Calculated properties

CH3C* → CH3* + C* on Al/Co-terminated CoAl(110)
functional: harmonic transition-state theory on RPBE//rev-vdW-DF2
log10 kf(200 °C) in s⁻¹: -6.7
log10 kf(300 °C) in s⁻¹: -3.2
log10 kf(400 °C) in s⁻¹: -0.8

the reaction CO2* → CO* + O* on Rh(111) precovered with 9.9 CO per nm², 1.01 nm² cell
functional: harmonic transition-state theory on r2SCAN+rVV10//rev-vdW-DF2
remark: the same calculation in rev-vdW-DF2 missed its lab check on clean surfaces' barriers; the barrier may be too high, as the path starts above the reactants' lowest state; the slab's lower magnetic state isn't used
log10 kf(200 °C) in s⁻¹: -2.6
log10 kf(300 °C) in s⁻¹: -0.2
log10 kf(400 °C) in s⁻¹: 1.5
300 °C reverse rate constant per site at unit coverages, log10(k/s⁻¹): 2.3
common logarithm of the reaction probability per surface collision from the gas phase at 300 °C, layer blocking not included: -11.3

reaction Al(acac)(CH3)2* → Al(acac)(CH3)* + CH3* on Al-terminated θ-CuAl2(001), acac: acetylacetonate
functional: harmonic transition-state theory on RPBE//rev-vdW-DF2
log10 kf(200 °C) in s⁻¹: 5.6
log10 kf(300 °C) in s⁻¹: 6.8
log10 kf(400 °C) in s⁻¹: 7.6
300 °C reverse rate constant per site at unit coverages, log10(k/s⁻¹): 3.1
log10 γ at 300 °C, γ = reaction probability per gas-surface collision: -11.8

the reaction Mo(NH2)F* → MoF* + NH2* on Mo/N-terminated β-Mo2N(001)
functional: harmonic transition-state theory on optB88-vdW//rev-vdW-DF2
remark: the same calculation in rev-vdW-DF2 missed its lab check on barriers
log10 kf(200 °C) in s⁻¹: 2.8
log10 kf(300 °C) in s⁻¹: 4.8
log10 kf(400 °C) in s⁻¹: 6.2
300 °C reverse rate constant per site at unit coverages, log10(k/s⁻¹): 8.8